Calculations on As at the Se position (As(Se)) in MoSeTe (space group P-3m1) (1 of 8 replaced) with rev-vdW-DF2 yield a substitution energy E_sub of 1.20 eV.
Calculations on brookite TiO2 (space group Pbca) with GGA-PBE yield a lattice constant a of 5.168 Å, a lattice parameter b of 9.260 Å, a c-axis lattice parameter of 5.505 Å, a density of 4.027 g/cc, an average distance from each atom to its closest neighbor of 1.883 Å and a minimum nearest-neighbour distance of 1.860 Å. In experiments on it, a = 9.19 Å (oP24, on the paper's own axes) and the density is 4170 kg/m³ (brookite).
With SevenNet-0 (machine-learned potential), we obtain for LaYP2O8 (space group I-4m2) a shear modulus (VRH average) of 41.61 GPa, an E_VRH of 111.6 GPa, a highest Γ-point phonon frequency of the simulation cell of 1021 1/cm, a formation energy referenced to the I41/amd phases of YPO4 and LaPO4 of 17.90 meV atom⁻¹, a ν_VRH of 0.341 and a speed of sound (longitudinal, polycrystalline) of 6.277 km s⁻¹.
Calculations on O substituting for N (site 1 of 5) in GaAl4N5 (space group R3m) (20% O) with GGA-PBEsol yield a lattice constant a of 3.094 Å, a c-axis lattice parameter of 42.03 Å, a mean distance between the dopant and its 4 nearest neighbours of 2.100 Å and an atomic volume change ΔΩ/Ω0 of 8.936 %.
With r²SCAN, we obtain for Cr at the Fe position (Cr(Fe)) in Fe2CoNi5 (space group Pmmm) (1 of 8 replaced) (remark: doubtful: it includes the strain energy of another functional's geometry) a substitution energy E_sub of 0.82 eV.
Calculations on ZnSnO3 (space group C2/m) with MACE-MPA-0 (machine-learned potential) yield a shear modulus (VRH average) of 46.14 GPa and an E_VRH of 122.8 GPa.
Calculations on a sheet of Ge2CO2 (space group I-4m2) (3 layers) with PBE0@PBE yield a computed Eg of 3.67 eV.
With r²SCAN, we obtain for GdYSb2 (space group R-3m) a density of states N(E) averaged over approximately EF ± 0.4 eV of 0.121 states/eV per atom, a spin polarisation of the electronic states near the Fermi level of 11.08 % and a maximum spin magnetic moment on a single atom of 7.069 μB.
With r²SCAN+D3(BJ)-ATM, we obtain for Ge substituting for Ga (site 3 of 4) in Ga4Al3Sb7 (space group Cm) (1 in 12) a computed occupied-unoccupied gap of 0.000 eV.
With GGA-PBEsol, we obtain for Pd3Cu (space group I4/mmm) (remark: doubtful) a density of states N(E) averaged over approximately EF ± 0.4 eV of 1.047 states/eV per atom.
With rev-vdW-DF2, we obtain for a 2D slab of Hf2ZrTiN4Br4 (space group Fmm2) (2-layer slab) a CBM effective mass of 0.34 m_e.
Calculations on Si at the Al position (Si(Al)) (site 1 of 3) in RhNi5Al6 (space group P4/mmm) (dopant: Si, 16.7%) with LDA yield a density of states N(E) averaged over approximately EF ± 0.4 eV of 0.356 states/eV per atom.
With SevenNet-0 (machine-learned potential), we obtain for Se at the O position (Se(O)) in NbO (space group Pm-3m) (1 of 12 replaced) a substitution energy E_sub of 4.93 eV.
Calculations on a NiAsSe(001) slab (space group P2_13) (t_film = 11.8 Å) with SevenNet-l3i5 (machine-learned potential) yield a surface energy per unit area of 0.39 J/m^2.
With GGA-PBE, we obtain for Ag at the Pb position (Ag(Pb)) in rock salt PbSe (space group Fm-3m) (dopant: Ag, 6.25%) a lattice constant a of 6.173 Å, a mean distance between the dopant and its 6 nearest neighbours of 3.000 Å and an atomic volume change ΔΩ/Ω0 of -2.142 %.
Calculations on a cubic BAs(110) slab (space group F-43m) (t_film = 10.2 Å) with GGA-PBE yield an average distance from each atom to its closest neighbor of 2.049 Å, a distance between the top and bottom atomic planes of the slab of 8.841 Å and a minimum nearest-neighbour distance of 2.008 Å.